Relaxed structures from a DFT study of S at the coincidence interface of Cu(111) with Mo(110)

They can include metastable forms and reference structures, such as a clean host or a free molecule. Learned potentials proposed many of the starting structures, and made any amorphous part.

A slab (Cu120Mo64S), relaxed in r2SCAN with the first 36 atoms held:
185
Lattice="0 8.7579 0 -12.641 0 0 0 0 32.21" pbc="T T F"
Mo -4.735 0.002 13.129
Mo -11.056 0.123 13.102
Mo -7.895 0.065 13.141
Mo -1.576 0.065 13.141
Mo -6.315 2.21 13.139
Mo -3.156 2.21 13.139
Mo -12.635 2.297 13.116
Mo -9.477 2.297 13.116
Mo -7.895 4.444 13.141
Mo -4.735 4.381 13.129
Mo -1.576 4.444 13.141
Mo -11.056 4.502 13.102
Mo -6.315 6.589 13.139
Mo -3.156 6.589 13.139
Mo -12.635 6.676 13.116
Mo -9.477 6.676 13.116
Cu -11.056 3.079 15.319
Cu -11.056 7.458 15.319
Cu -12.337 0.943 15.353
Cu -9.775 0.943 15.353
Cu -7.267 1.236 15.44
Cu -2.204 1.236 15.44
Cu -4.735 1.408 15.365
Cu -8.517 3.266 15.421
Cu -0.954 3.266 15.421
Cu -6.01 3.55 15.396
Cu -3.46 3.55 15.396
Cu -12.337 5.322 15.353
Cu -9.775 5.322 15.353
Cu -7.267 5.615 15.44
Cu -2.204 5.615 15.44
Cu -4.735 5.787 15.365
Cu -8.517 7.645 15.421
Cu -0.954 7.645 15.421
Cu -6.01 7.929 15.396
Cu -3.46 7.929 15.396
S -12.639 2.256 4.776
Mo -12.638 0.087 6.404
Mo -12.636 4.434 6.404
Mo -6.314 0.047 6.503
Mo -9.455 0.068 6.496
Mo -3.172 0.056 6.503
Mo -4.736 2.245 6.53
Mo -10.953 2.265 6.475
Mo -7.893 2.255 6.526
Mo -1.678 2.255 6.481
Mo -6.314 4.449 6.502
Mo -3.174 4.441 6.502
Mo -9.456 4.452 6.496
Mo -11.057 6.645 6.49
Mo -7.893 6.632 6.508
Mo -4.736 6.626 6.511
Mo -1.574 6.631 6.495
Mo -11.058 0.084 8.624
Mo -1.573 0.073 8.631
Mo -12.636 2.262 8.642
Mo -11.059 4.446 8.623
Mo -1.573 4.436 8.633
Mo -12.636 6.641 8.62
Mo -4.735 0.049 8.667
Mo -7.892 0.059 8.662
Mo -6.314 2.247 8.669
Mo -3.18 2.246 8.703
Mo -9.449 2.262 8.695
Mo -7.893 4.45 8.664
Mo -4.736 4.439 8.666
Mo -9.484 6.641 8.652
Mo -6.314 6.626 8.673
Mo -3.145 6.625 8.66
Mo -6.315 0.046 10.919
Mo -3.15 0.038 10.921
Mo -12.637 0.083 10.886
Mo -9.478 0.075 10.909
Mo -4.73 2.228 10.912
Mo -11.058 2.281 10.89
Mo -7.899 2.254 10.909
Mo -1.574 2.254 10.904
Mo -6.315 4.425 10.919
Mo -3.15 4.433 10.921
Mo -12.637 4.462 10.886
Mo -9.479 4.471 10.908
Mo -7.899 6.634 10.911
Mo -4.73 6.606 10.914
Mo -1.57 6.634 10.897
Mo -11.061 6.659 10.884
Cu -11.056 0.358 17.431
Cu -12.325 2.563 17.447
Cu -9.786 2.564 17.447
Cu -11.055 4.737 17.431
Cu -12.325 6.942 17.447
Cu -9.786 6.943 17.447
Cu -8.51 0.42 17.477
Cu -0.959 0.419 17.476
Cu -5.981 0.512 17.495
Cu -3.487 0.511 17.495
Cu -7.238 2.665 17.5
Cu -4.734 2.714 17.484
Cu -2.23 2.663 17.5
Cu -8.51 4.799 17.477
Cu -0.959 4.798 17.477
Cu -5.981 4.891 17.495
Cu -3.487 4.89 17.495
Cu -7.238 7.044 17.5
Cu -2.23 7.042 17.5
Cu -4.733 7.093 17.484
Cu -11.055 1.869 19.505
Cu -8.52 1.895 19.532
Cu -0.948 1.893 19.531
Cu -12.321 4.065 19.512
Cu -9.788 4.066 19.512
Cu -11.054 6.247 19.506
Cu -8.52 6.274 19.532
Cu -0.948 6.272 19.531
Cu -12.321 8.444 19.512
Cu -9.788 8.445 19.512
Cu -5.991 1.924 19.564
Cu -3.478 1.923 19.563
Cu -7.253 4.103 19.554
Cu -4.734 4.115 19.564
Cu -2.215 4.101 19.553
Cu -5.99 6.303 19.563
Cu -3.478 6.302 19.563
Cu -7.253 8.482 19.554
Cu -4.734 8.494 19.564
Cu -2.215 8.48 19.553
Cu -12.319 1.157 21.581
Cu -9.791 1.158 21.583
Cu -7.262 1.176 21.614
Cu -4.735 1.18 21.627
Cu -2.207 1.174 21.61
Cu -11.055 3.344 21.577
Cu -8.527 3.356 21.598
Cu -5.998 3.37 21.625
Cu -3.472 3.369 21.623
Cu -0.942 3.354 21.594
Cu -12.319 5.536 21.581
Cu -9.791 5.537 21.583
Cu -7.262 5.555 21.614
Cu -4.735 5.559 21.628
Cu -2.208 5.553 21.611
Cu -11.055 7.723 21.577
Cu -8.527 7.735 21.597
Cu -5.998 7.749 21.625
Cu -3.472 7.748 21.623
Cu -0.942 7.733 21.594
Cu -11.053 0.421 23.638
Cu -12.316 2.612 23.642
Cu -9.79 2.612 23.643
Cu -11.053 4.8 23.638
Cu -12.316 6.991 23.642
Cu -9.79 6.991 23.643
Cu -8.526 0.428 23.655
Cu -5.998 0.436 23.678
Cu -3.468 0.435 23.677
Cu -0.94 0.427 23.653
Cu -7.262 2.623 23.669
Cu -4.733 2.626 23.681
Cu -2.204 2.621 23.666
Cu -8.526 4.807 23.655
Cu -5.998 4.815 23.678
Cu -3.468 4.814 23.677
Cu -0.94 4.806 23.653
Cu -7.262 7.002 23.669
Cu -4.733 7.005 23.681
Cu -2.204 7 23.666
Cu -11.05 1.88 25.683
Cu -8.527 1.885 25.699
Cu -5.997 1.891 25.718
Cu -3.463 1.891 25.716
Cu -0.933 1.884 25.695
Cu -12.312 4.071 25.686
Cu -9.789 4.071 25.688
Cu -7.263 4.078 25.71
Cu -4.73 4.082 25.719
Cu -2.197 4.077 25.706
Cu -11.05 6.259 25.683
Cu -8.527 6.264 25.699
Cu -5.997 6.27 25.718
Cu -3.463 6.27 25.715
Cu -0.933 6.263 25.695
Cu -12.312 8.45 25.686
Cu -9.789 8.45 25.688
Cu -7.263 8.457 25.71
Cu -4.73 8.461 25.719
Cu -2.197 8.457 25.706

A slab (Cu120Mo64S), relaxed in r2SCAN with the first 36 atoms held:
185
Lattice="0 8.7579 0 -12.641 0 0 0 0 32.21" pbc="T T F"
Mo -4.735 0.002 13.129
Mo -11.056 0.123 13.102
Mo -7.895 0.065 13.141
Mo -1.576 0.065 13.141
Mo -6.315 2.21 13.139
Mo -3.156 2.21 13.139
Mo -12.635 2.297 13.116
Mo -9.477 2.297 13.116
Mo -7.895 4.444 13.141
Mo -4.735 4.381 13.129
Mo -1.576 4.444 13.141
Mo -11.056 4.502 13.102
Mo -6.315 6.589 13.139
Mo -3.156 6.589 13.139
Mo -12.635 6.676 13.116
Mo -9.477 6.676 13.116
Cu -11.056 3.079 15.319
Cu -11.056 7.458 15.319
Cu -12.337 0.943 15.353
Cu -9.775 0.943 15.353
Cu -7.267 1.236 15.44
Cu -2.204 1.236 15.44
Cu -4.735 1.408 15.365
Cu -8.517 3.266 15.421
Cu -0.954 3.266 15.421
Cu -6.01 3.55 15.396
Cu -3.46 3.55 15.396
Cu -12.337 5.322 15.353
Cu -9.775 5.322 15.353
Cu -7.267 5.615 15.44
Cu -2.204 5.615 15.44
Cu -4.735 5.787 15.365
Cu -8.517 7.645 15.421
Cu -0.954 7.645 15.421
Cu -6.01 7.929 15.396
Cu -3.46 7.929 15.396
Mo -12.638 0.072 6.494
Mo -9.474 0.072 6.494
Mo -6.316 0.058 6.5
Mo -3.156 0.058 6.501
Mo -4.736 2.244 6.502
Mo -11.056 2.265 6.492
Mo -7.895 2.255 6.498
Mo -1.577 2.255 6.497
Mo -6.316 4.437 6.5
Mo -3.157 4.437 6.5
Mo -12.638 4.451 6.494
Mo -9.475 4.451 6.494
Mo -11.056 6.644 6.492
Mo -7.895 6.634 6.497
Mo -4.736 6.623 6.502
Mo -1.577 6.634 6.497
Mo -11.057 0.076 8.648
Mo -11.057 4.455 8.648
Mo -7.895 0.065 8.656
Mo -4.735 0.054 8.66
Mo -1.577 0.065 8.656
Mo -6.315 2.247 8.659
Mo -3.156 2.247 8.659
Mo -12.637 2.263 8.651
Mo -9.476 2.262 8.651
Mo -7.895 4.444 8.656
Mo -4.736 4.434 8.66
Mo -1.577 4.444 8.656
Mo -12.637 6.641 8.65
Mo -9.476 6.642 8.651
Mo -6.315 6.626 8.659
Mo -3.156 6.626 8.659
Mo -6.316 0.046 10.911
Mo -3.156 0.046 10.912
Mo -12.639 0.084 10.899
Mo -9.475 0.084 10.899
Mo -4.736 2.228 10.911
Mo -11.056 2.281 10.895
Mo -7.895 2.255 10.908
Mo -1.576 2.255 10.909
Mo -6.316 4.425 10.912
Mo -3.156 4.426 10.912
Mo -12.638 4.463 10.9
Mo -9.475 4.463 10.899
Mo -7.895 6.634 10.909
Mo -4.736 6.606 10.911
Mo -1.576 6.634 10.908
Mo -11.056 6.66 10.895
Cu -11.057 0.356 17.431
Cu -12.326 2.562 17.447
Cu -9.785 2.561 17.445
Cu -11.055 4.734 17.431
Cu -12.326 6.941 17.444
Cu -9.786 6.94 17.447
Cu -8.509 0.418 17.477
Cu -0.961 0.419 17.477
Cu -5.979 0.512 17.494
Cu -3.487 0.511 17.495
Cu -7.237 2.663 17.499
Cu -4.734 2.714 17.485
Cu -2.231 2.663 17.501
Cu -8.511 4.796 17.478
Cu -0.96 4.798 17.478
Cu -5.98 4.891 17.496
Cu -3.487 4.89 17.497
Cu -7.237 7.043 17.497
Cu -2.231 7.042 17.5
Cu -4.733 7.092 17.484
Cu -11.056 1.867 19.502
Cu -8.52 1.892 19.53
Cu -0.95 1.893 19.534
Cu -12.322 4.065 19.51
Cu -9.789 4.063 19.515
Cu -11.058 6.245 19.501
Cu -8.518 6.272 19.528
Cu -0.95 6.274 19.534
Cu -12.324 8.441 19.512
Cu -9.789 8.443 19.506
Cu -5.989 1.923 19.565
Cu -3.478 1.922 19.565
Cu -7.252 4.102 19.552
Cu -4.734 4.115 19.566
Cu -2.216 4.102 19.555
Cu -5.99 6.304 19.566
Cu -3.478 6.304 19.567
Cu -7.251 8.479 19.554
Cu -4.734 8.494 19.564
Cu -2.217 8.48 19.554
Cu -12.322 1.154 21.579
Cu -9.791 1.156 21.575
Cu -7.259 1.174 21.612
Cu -4.734 1.178 21.632
Cu -2.21 1.173 21.615
Cu -11.06 3.341 21.575
Cu -8.522 3.353 21.596
Cu -5.996 3.366 21.627
Cu -3.472 3.364 21.625
Cu -0.946 3.351 21.596
Cu -12.327 5.531 21.583
Cu -9.791 5.536 21.571
Cu -2.21 5.548 21.612
Cu -7.255 5.55 21.614
Cu -4.733 5.554 21.628
Cu -11.056 7.721 21.567
Cu -8.527 7.733 21.587
Cu -5.992 7.747 21.631
Cu -3.473 7.749 21.635
Cu -0.949 7.732 21.602
Cu -11.054 0.424 23.628
Cu -8.529 0.431 23.645
Cu -12.323 2.612 23.643
Cu -9.791 2.616 23.634
Cu -11.051 4.806 23.623
Cu -8.53 4.813 23.64
Cu -12.313 6.994 23.629
Cu -9.791 6.996 23.63
Cu -5.994 0.436 23.682
Cu -3.47 0.444 23.701
Cu -0.947 0.426 23.655
Cu -7.258 2.623 23.671
Cu -4.727 2.625 23.7
Cu -2.212 2.62 23.686
Cu -5.989 4.804 23.698
Cu -3.47 4.796 23.694
Cu -0.952 4.794 23.674
Cu -7.269 7.005 23.656
Cu -4.733 6.986 23.681
Cu -2.207 6.981 23.666
Cu -11.042 1.88 25.678
Cu -8.538 1.885 25.693
Cu -6.03 1.872 25.718
Cu -0.904 1.865 25.692
Cu -12.276 4.075 25.673
Cu -9.791 4.074 25.677
Cu -7.304 4.083 25.697
Cu -11.042 6.265 25.674
Cu -8.541 6.27 25.69
Cu -6.034 6.287 25.705
Cu -3.466 6.278 25.715
Cu -0.903 6.279 25.684
Cu -12.3 8.449 25.681
Cu -4.749 8.428 25.712
Cu -2.183 8.424 25.698
Cu -9.791 8.453 25.677
Cu -7.279 8.457 25.705
Cu -3.465 1.801 25.79
Cu -4.816 4.117 25.789
Cu -2.119 4.112 25.776
S -3.461 3.358 27.356

A slab (Cu119Mo64S), relaxed in r2SCAN with the first 36 atoms held:
184
Lattice="0 8.7579 0 -12.641 0 0 0 0 32.21" pbc="T T F"
Mo -4.735 0.002 13.129
Mo -11.056 0.123 13.102
Mo -7.895 0.065 13.141
Mo -1.576 0.065 13.141
Mo -6.315 2.21 13.139
Mo -3.156 2.21 13.139
Mo -12.635 2.297 13.116
Mo -9.477 2.297 13.116
Mo -7.895 4.444 13.141
Mo -4.735 4.381 13.129
Mo -1.576 4.444 13.141
Mo -11.056 4.502 13.102
Mo -6.315 6.589 13.139
Mo -3.156 6.589 13.139
Mo -12.635 6.676 13.116
Mo -9.477 6.676 13.116
Cu -11.056 3.079 15.319
Cu -11.056 7.458 15.319
Cu -12.337 0.943 15.353
Cu -9.775 0.943 15.353
Cu -7.267 1.236 15.44
Cu -2.204 1.236 15.44
Cu -4.735 1.408 15.365
Cu -8.517 3.266 15.421
Cu -0.954 3.266 15.421
Cu -6.01 3.55 15.396
Cu -3.46 3.55 15.396
Cu -12.337 5.322 15.353
Cu -9.775 5.322 15.353
Cu -7.267 5.615 15.44
Cu -2.204 5.615 15.44
Cu -4.735 5.787 15.365
Cu -8.517 7.645 15.421
Cu -0.954 7.645 15.421
Cu -6.01 7.929 15.396
Cu -3.46 7.929 15.396
S -4.736 4.434 4.778
Mo -4.737 2.263 6.409
Mo -4.733 6.61 6.41
Mo -12.637 0.07 6.503
Mo -9.474 0.074 6.503
Mo -6.311 0.057 6.497
Mo -3.159 0.061 6.497
Mo -11.056 2.252 6.493
Mo -7.91 2.252 6.5
Mo -1.56 2.251 6.498
Mo -6.416 4.435 6.483
Mo -3.055 4.439 6.483
Mo -12.637 4.45 6.522
Mo -9.475 4.451 6.523
Mo -7.91 6.637 6.499
Mo -1.56 6.637 6.499
Mo -11.055 6.655 6.494
Mo -4.735 0.055 8.628
Mo -6.312 2.256 8.634
Mo -3.158 2.256 8.635
Mo -4.735 4.433 8.65
Mo -6.312 6.618 8.634
Mo -3.158 6.618 8.634
Mo -11.056 0.076 8.662
Mo -7.885 0.065 8.657
Mo -1.585 0.066 8.657
Mo -12.635 2.257 8.657
Mo -9.476 2.256 8.658
Mo -7.92 4.445 8.7
Mo -1.551 4.445 8.7
Mo -11.056 4.455 8.658
Mo -12.636 6.647 8.658
Mo -9.477 6.647 8.657
Mo -6.31 0.047 10.9
Mo -3.161 0.047 10.9
Mo -9.469 0.083 10.901
Mo -0.002 0.084 10.902
Mo -7.89 2.247 10.917
Mo -4.735 2.228 10.897
Mo -1.582 2.247 10.918
Mo -11.056 2.281 10.902
Mo -6.313 4.425 10.906
Mo -3.157 4.426 10.907
Mo -9.469 4.463 10.9
Mo -0.002 4.462 10.901
Mo -7.89 6.642 10.918
Mo -4.735 6.607 10.897
Mo -1.58 6.642 10.918
Mo -11.056 6.66 10.902
Cu -11.056 0.355 17.428
Cu -12.325 2.561 17.444
Cu -9.785 2.562 17.445
Cu -11.056 4.734 17.431
Cu -12.327 6.938 17.445
Cu -9.785 6.939 17.445
Cu -8.509 0.418 17.476
Cu -0.961 0.417 17.476
Cu -5.981 0.512 17.495
Cu -3.487 0.512 17.496
Cu -7.237 2.664 17.499
Cu -4.734 2.714 17.486
Cu -2.231 2.663 17.5
Cu -8.508 4.797 17.476
Cu -0.961 4.796 17.476
Cu -5.98 4.89 17.498
Cu -3.488 4.889 17.498
Cu -7.237 7.042 17.5
Cu -2.232 7.041 17.5
Cu -4.734 7.092 17.485
Cu -11.056 1.866 19.5
Cu -8.521 1.894 19.529
Cu -0.949 1.892 19.528
Cu -12.323 4.063 19.509
Cu -9.788 4.064 19.509
Cu -11.055 6.245 19.503
Cu -8.519 6.271 19.531
Cu -0.95 6.27 19.53
Cu -12.322 8.441 19.508
Cu -9.789 8.443 19.508
Cu -5.991 1.927 19.565
Cu -3.479 1.925 19.565
Cu -7.252 4.102 19.558
Cu -4.735 4.116 19.572
Cu -2.219 4.101 19.557
Cu -5.99 6.303 19.567
Cu -3.48 6.302 19.566
Cu -7.253 8.482 19.553
Cu -4.735 8.497 19.563
Cu -2.217 8.481 19.552
Cu -12.319 1.153 21.575
Cu -9.792 1.155 21.577
Cu -7.265 1.177 21.611
Cu -4.736 1.187 21.629
Cu -2.207 1.175 21.607
Cu -11.056 3.341 21.569
Cu -8.526 3.352 21.596
Cu -5.996 3.37 21.637
Cu -3.476 3.369 21.635
Cu -0.945 3.351 21.592
Cu -12.322 5.533 21.577
Cu -9.79 5.533 21.579
Cu -2.214 5.549 21.612
Cu -7.258 5.551 21.615
Cu -4.736 5.555 21.638
Cu -11.056 7.719 21.571
Cu -8.526 7.731 21.591
Cu -5.997 7.749 21.623
Cu -3.475 7.748 21.622
Cu -0.945 7.729 21.589
Cu -11.054 0.418 23.631
Cu -8.526 0.425 23.648
Cu -0.941 0.423 23.645
Cu -12.318 2.608 23.633
Cu -9.79 2.608 23.634
Cu -11.054 4.795 23.632
Cu -8.524 4.808 23.646
Cu -0.942 4.807 23.644
Cu -12.316 6.988 23.635
Cu -9.791 6.989 23.637
Cu -5.995 0.437 23.667
Cu -3.472 0.437 23.666
Cu -7.254 2.626 23.669
Cu -4.734 2.648 23.721
Cu -2.213 2.625 23.666
Cu -5.979 4.803 23.716
Cu -3.488 4.801 23.716
Cu -7.262 6.999 23.66
Cu -4.733 6.994 23.681
Cu -2.205 6.997 23.658
Cu -11.052 1.879 25.675
Cu -8.533 1.883 25.694
Cu -6.014 1.868 25.688
Cu -3.449 1.868 25.685
Cu -0.93 1.882 25.69
Cu -12.305 4.071 25.682
Cu -9.799 4.071 25.684
Cu -7.294 4.076 25.68
Cu -2.168 4.075 25.677
Cu -11.052 6.26 25.677
Cu -8.53 6.263 25.694
Cu -6.011 6.293 25.687
Cu -3.453 6.292 25.686
Cu -0.934 6.262 25.69
Cu -12.311 8.449 25.678
Cu -9.793 8.449 25.681
Cu -7.274 8.455 25.709
Cu -4.732 8.462 25.715
Cu -2.189 8.455 25.706

A slab (Cu120Mo64S), relaxed in r2SCAN with the first 36 atoms held:
185
Lattice="0 8.7579 0 -12.641 0 0 0 0 32.21" pbc="T T F"
Mo -4.735 0.002 13.129
Mo -11.056 0.123 13.102
Mo -7.895 0.065 13.141
Mo -1.576 0.065 13.141
Mo -6.315 2.21 13.139
Mo -3.156 2.21 13.139
Mo -12.635 2.297 13.116
Mo -9.477 2.297 13.116
Mo -7.895 4.444 13.141
Mo -4.735 4.381 13.129
Mo -1.576 4.444 13.141
Mo -11.056 4.502 13.102
Mo -6.315 6.589 13.139
Mo -3.156 6.589 13.139
Mo -12.635 6.676 13.116
Mo -9.477 6.676 13.116
Cu -11.056 3.079 15.319
Cu -11.056 7.458 15.319
Cu -12.337 0.943 15.353
Cu -9.775 0.943 15.353
Cu -7.267 1.236 15.44
Cu -2.204 1.236 15.44
Cu -4.735 1.408 15.365
Cu -8.517 3.266 15.421
Cu -0.954 3.266 15.421
Cu -6.01 3.55 15.396
Cu -3.46 3.55 15.396
Cu -12.337 5.322 15.353
Cu -9.775 5.322 15.353
Cu -7.267 5.615 15.44
Cu -2.204 5.615 15.44
Cu -4.735 5.787 15.365
Cu -8.517 7.645 15.421
Cu -0.954 7.645 15.421
Cu -6.01 7.929 15.396
Cu -3.46 7.929 15.396
Mo -12.633 0.075 6.494
Mo -9.47 0.075 6.496
Mo -6.311 0.06 6.501
Mo -3.152 0.061 6.501
Mo -4.731 2.247 6.503
Mo -11.051 2.268 6.494
Mo -7.89 2.258 6.5
Mo -1.572 2.257 6.498
Mo -6.311 4.44 6.502
Mo -3.152 4.44 6.501
Mo -12.633 4.455 6.495
Mo -9.469 4.455 6.495
Mo -11.051 6.647 6.494
Mo -7.89 6.637 6.499
Mo -4.732 6.626 6.503
Mo -1.572 6.636 6.498
Mo -11.053 0.079 8.649
Mo -11.053 4.457 8.649
Mo -7.892 0.068 8.658
Mo -4.732 0.057 8.661
Mo -1.573 0.068 8.657
Mo -6.311 2.25 8.66
Mo -3.152 2.249 8.66
Mo -12.633 2.265 8.651
Mo -9.472 2.265 8.652
Mo -7.891 4.447 8.658
Mo -4.731 4.435 8.661
Mo -1.573 4.447 8.657
Mo -12.633 6.644 8.652
Mo -9.472 6.644 8.652
Mo -6.312 6.628 8.661
Mo -3.152 6.628 8.66
Mo -6.313 0.048 10.912
Mo -3.153 0.048 10.913
Mo -12.636 0.085 10.9
Mo -9.471 0.085 10.9
Mo -4.733 2.229 10.912
Mo -11.054 2.283 10.896
Mo -7.893 2.256 10.909
Mo -1.573 2.256 10.909
Mo -6.313 4.427 10.913
Mo -3.153 4.426 10.912
Mo -12.636 4.464 10.9
Mo -9.472 4.464 10.9
Mo -7.893 6.635 10.91
Mo -4.733 6.608 10.911
Mo -1.574 6.635 10.909
Mo -11.054 6.661 10.896
Cu -11.056 0.354 17.427
Cu -12.325 2.559 17.446
Cu -9.786 2.559 17.446
Cu -11.055 4.732 17.429
Cu -12.324 6.938 17.445
Cu -9.786 6.938 17.446
Cu -8.508 0.418 17.478
Cu -0.961 0.416 17.477
Cu -5.98 0.509 17.497
Cu -3.488 0.509 17.497
Cu -7.237 2.662 17.497
Cu -4.733 2.713 17.485
Cu -2.231 2.661 17.498
Cu -8.508 4.795 17.477
Cu -0.96 4.794 17.477
Cu -5.98 4.889 17.496
Cu -3.487 4.889 17.497
Cu -7.236 7.041 17.499
Cu -2.231 7.04 17.499
Cu -4.734 7.092 17.488
Cu -11.055 1.862 19.503
Cu -8.519 1.892 19.531
Cu -0.95 1.889 19.53
Cu -12.323 4.06 19.508
Cu -9.787 4.061 19.508
Cu -11.055 6.241 19.505
Cu -8.519 6.27 19.527
Cu -0.95 6.268 19.527
Cu -12.321 8.439 19.508
Cu -9.788 8.44 19.507
Cu -5.99 1.922 19.562
Cu -3.479 1.922 19.561
Cu -7.251 4.098 19.553
Cu -4.734 4.115 19.57
Cu -2.217 4.097 19.552
Cu -5.99 6.301 19.567
Cu -3.479 6.301 19.568
Cu -7.251 8.478 19.556
Cu -4.734 8.493 19.573
Cu -2.217 8.477 19.556
Cu -12.324 1.148 21.579
Cu -9.786 1.149 21.58
Cu -7.257 1.169 21.612
Cu -4.735 1.182 21.632
Cu -2.214 1.167 21.61
Cu -11.055 3.336 21.567
Cu -0.945 3.349 21.59
Cu -8.524 3.351 21.593
Cu -5.998 3.365 21.629
Cu -3.472 3.364 21.627
Cu -12.322 5.53 21.576
Cu -9.787 5.531 21.577
Cu -7.261 5.547 21.608
Cu -2.209 5.547 21.606
Cu -4.736 5.555 21.64
Cu -11.055 7.717 21.567
Cu -8.522 7.726 21.594
Cu -5.996 7.743 21.635
Cu -3.474 7.742 21.635
Cu -0.947 7.725 21.593
Cu -11.053 0.419 23.626
Cu -12.316 2.605 23.632
Cu -9.791 2.606 23.634
Cu -11.054 4.796 23.628
Cu -8.531 4.801 23.645
Cu -0.936 4.801 23.644
Cu -12.315 6.99 23.628
Cu -9.793 6.99 23.629
Cu -8.517 0.415 23.652
Cu -5.985 0.426 23.693
Cu -3.482 0.426 23.693
Cu -0.949 0.414 23.651
Cu -7.267 2.613 23.656
Cu -4.733 2.634 23.685
Cu -2.2 2.612 23.654
Cu -6.004 4.819 23.694
Cu -3.464 4.82 23.693
Cu -7.255 6.985 23.681
Cu -4.734 6.998 23.714
Cu -2.213 6.985 23.681
Cu -11.052 1.868 25.675
Cu -8.539 1.876 25.691
Cu -6.01 1.911 25.702
Cu -3.453 1.911 25.701
Cu -0.924 1.876 25.688
Cu -12.301 4.056 25.678
Cu -9.802 4.056 25.679
Cu -7.296 4.056 25.694
Cu -4.732 4.062 25.726
Cu -2.167 4.057 25.69
Cu -11.052 6.25 25.672
Cu -8.562 6.248 25.68
Cu -0.901 6.249 25.678
Cu -12.305 8.442 25.675
Cu -9.798 8.441 25.677
Cu -7.294 8.466 25.708
Cu -2.169 8.466 25.707
Cu -6.068 6.231 25.794
Cu -3.396 6.232 25.793
Cu -4.731 8.521 25.799
S -4.734 6.978 27.386
